DFT results

compound & symmetry & method & shear modulus [GPa] & Young's modulus (Y) [GPa] \\
\hline
intermetallic Rb2MgAu9 & Pmm2 & r²SCAN & 21 & 59 \\
AsPSe3 & P21/c & r2SCAN+rVV10 & 12 & 31 \\